DFT results

## Hf2GeO6 [C2/c]
r2SCAN results
formation energy: -3.14 eV atom⁻¹